Task: estimate the r2SCAN+rVV10 result for the etch step (*O)SiF3 + FNO(g) → *ONO + SiF4(g) (FNO breaking the last Si-O back bond; once the site has reacted with 2 HF) on F-terminated α-cristobalite SiO2(101) (4.9 F nm⁻²) (cell area 1.63 nm²) (remark: this method missed its lab check on barriers; a lower path may exist).
Answer: reaction barrier measured from the adsorbed initial state 0.59 eV, TS energy relative to isolated reactants 0.04 eV and reverse barrier from the adsorbed products 0.44 eV

Task: estimate the rev-vdW-DF2 result for the reaction TiCl* → Ti* + Cl* on N/Ti-terminated TiN(100).
Answer: Ti-Cl bond length in the transition state (breaking bond) 3.52 Å, modulus of the imaginary harmonic frequency of the transition structure on a rigid slab 78 cm^-1, net Bader charge of the adsorbate at the transition state -0.12 e and ZPE(TS) − ZPE(reactant state) -0.01 eV

Task: estimate the r2SCAN molecular dynamics result for the recoil ejection of SiH from the surface of (2×1)-reconstructed silicon (100) surface with one hydrogen atom bonded to each dimer atom (center-of-mass impulse on SiH along the outward normal, with its Si atom 1.39 Å below the highest atom and 3 Si-Si bonds to the substrate, cell area 1.18 nm², T = 0 K) (remark: not checked against measurements).
Answer: estimated outward translational kinetic energy of emitted SiH far from the surface, given a recoil of 9.638 eV 0.01 eV and estimated outward translational kinetic energy of emitted SiH far from the surface, given a recoil of 10.24 eV 1.13 eV

Task: estimate the CCSD(T)//PBE0-D3(BJ) result for the gas-phase reaction [Ga(SMe)3]2 → 2 Ga(SMe)3 (remark: not checked against measurements).
Answer: dissociation enthalpy at 298 K 121.1 kJ/mol